DFT results

crystal; symmetry; case; method; result
LaAl3Ge2; P63/mmc; neutral H interstitial, 48-atom cell; r²SCAN; maximum atomic displacement in the host lattice 0.070 Å
monoclinic CsBC4N4; C2/c; neutral missing C atom, 40-atom cell; mTASK; "net magnetic moment of the simulation cell (spin only) 2.009 μ_B; maximum local spin moment 1.329 μ_B"
tetragonal V5B2Ge; I4/mcm; neutral missing vanadium atom (14-fold site), 32-atom cell; r²SCAN; average DOS within approximately ±0.4 eV of the Fermi level 0.484 states/eV per atom
Ga4BAs3Sb2; R3m; -; HSE; "calculated maximum gap around the Fermi energy 0.433 eV; calculated gap between the highest occupied and lowest unoccupied levels 0.433 eV"
Ruddlesden-Popper strontium orthotitanate(100) surface; -; 3.9 Å film; HSE; electron affinity (EA) 1.02 eV
tetragonal HfGe2BiO8; I-4m2; -; r²SCAN; ΔEf -2.07 eV/atom
monoclinic Ca2CrPO7; Cm; neutral missing Ca atom, 33-atom cell; GGA-PBEsol; "average DOS within approximately ±0.4 eV of the Fermi level 0.313 states/eV per atom; spin polarisation in the vicinity of the Fermi level 44.23 %; net magnetic moment of the simulation cell (spin only) 1 μ_B; maximum local spin moment 0.293 μ_B"
rhombohedral Ti2CoAl(11-20) surface; R3m; 4.3 Å film; GGA-PBEsol; magnetic moment per atom 0.16 Bohr magnetons per atom